First-principles data

We ran rVV10 on AlS (P63/mmc, No. 194) (at a pressure of 1.5 GPa) and found that its lowest optical phonon at the zone centre (negative if imaginary) is 34.67 cm⁻¹.